chalcopyrite MgGeP2, substitutional As impurity at the Ge site, 1 of 8 replaced | MACE-MPA-0+D3(BJ) (machine-learned potential) | substitution energy: 0.80 eV
Sr4Zn2AlSi5 in P-6m2 | HSE06 | density of states within about 0.4 eV of the Fermi level: 0.310 states/eV per atom
anti-CdI2-type Ti2O, substitutional Gd impurity at the Ti site, 1 of 18 replaced | SCAN+rVV10 | density of states within about 0.4 eV of the Fermi level: 0.422 states/eV per atom | spin polarisation near the Fermi level: -5.53 % | net spin moment of the cell: 7.045 μB | largest spin moment on one atom: 6.952 μB
FrLuS2 in P63/mmc, hexagonal, (11-20) face, thickness t = 7.9 Å | HSE12 | ionization potential: 4.80 eV
V3S4 in P63/m, hexagonal | PBEsol+DMFT | largest lasting moment of a d shell in the paramagnet: 0.392 μB | largest instantaneous moment of a d shell: 1.867 μB
RbFeO6I in P312 | CHGNet 0.3.0+D3(BJ) (machine-learned potential) (remark: without LO-TO splitting) | highest zone-center phonon: 647 cm-1
Ta2WRu in Fm-3m, cubic, neutral W vacancy, supercell size: 32 atoms, reference: pure elements | rSCAN (remark: doubtful: it includes the strain energy of another functional's geometry) | formation energy: 1.84 eV
AuInSb in F-43m, cubic, (110) face, thickness t = 11.8 Å | LDA (remark: doubtful: it includes the strain energy of another functional's geometry) | surface energy: 0.57 J/m2
full-Heusler Ba2AuSb, (110) face, thickness t = 8.6 Å | HSE06 | mean distance to the nearest neighbour: 3.489 Å | distance between the film's outermost nuclei: 5.840 Å | shortest distance between two atoms: 3.429 Å
Ti6CSb2 in Fm-3m, cubic, (101) face, thickness t = 14.3 Å | HSE06 | computed band gap: 0.00 eV
CsAgSiAs2 in C2/m, monoclinic, neutral Ag vacancy, 30 atoms per supercell | HSE06 | computed widest gap near the Fermi level: 0.857 eV | computed gap between filled and empty levels: 0.050 eV | largest spin moment on one atom: 0.168 μB
Au3In4Sn2 in I-4m2, tetragonal, (100) face, thickness t = 9.3 Å | HSE06 | work function: 4.34 eV
γ-MnO2 in C2/m, (001) surface, 10.5 Å film | PBEsol+DMFT (remark: not the ground state) | largest lasting moment of a d shell in the paramagnet: 2.912 μB | largest instantaneous moment of a d shell: 3.117 μB
HfTa2MoC3 in R3m, rhombohedral, substitutional Ti impurity at the Ta site (site 1 of 2), 1 of 8 replaced | r²SCAN+SOC (remark: doubtful: it includes the strain energy of another functional's geometry) | substitution energy: -0.49 eV
SrAgBi in F-43m | SevenNet-l3i5 (machine-learned potential) | shear modulus (Hill average): 11.60 GPa | Young's modulus (Hill average): 31.89 GPa | elastic constant C11: 59.09 GPa | elastic constant C12: 34.15 GPa | elastic constant C44: 11.05 GPa | Poisson's ratio (Hill average): 0.375
CdHg4S2Se3 in Cm | r2SCAN | density: 7.194 g/cm³ | mean distance to the nearest neighbour: 2.607 Å | lattice constant a: 14.26 Å | lattice constant b: 4.301 Å | lattice constant c: 10.53 Å | β of the conventional cell: 119.6 °
CaTi2Ir2 in I4/mmm, tetragonal, (100) face, thickness t = 6.3 Å | HSEsol+SOC (remark: doubtful: it includes the strain energy of another functional's geometry) | surface energy: 1.91 J/m2
HfZr2Ti4N7 in R3m, O substituting for N (site 4 of 7), 14.3% O | r2SCAN | density of states within about 0.4 eV of the Fermi level: 0.411 states/eV per atom
TiPt3 in I4/mmm, tetragonal, (100) face, thickness t = 7.8 Å | PBEsol | surface energy: 2.60 J/m2
Ga7AlAs7Sb in R3m, rhombohedral, neutral Ga vacancy (site 7 of 7), 48 atoms per supercell | r²SCAN+rVV10 (remark: doubtful) | net spin moment of the cell: 0.249 μB | largest spin moment on one atom: 0.054 μB
TaRuCoGa in F-43m, cubic, (110) face, thickness t = 4.3 Å | r2SCAN (remark: doubtful) | work function: 4.47 eV
Pt4Cu5 in I4/mmm, tetragonal, (100) face, thickness t = 11.8 Å | MEAM (force field) | surface energy: 1.75 J/m2
Zr9Mo4O3 in P63/mmc | r²SCAN+SOC | density of states within about 0.4 eV of the Fermi level: 0.642 states/eV per atom
Y3Sc2InN6 in P4mm, tetragonal, neutral Y vacancy (site 2 of 3), supercell size: 48 atoms, reference: pure elements | PBEsol (remark: doubtful) | formation energy: 8.70 eV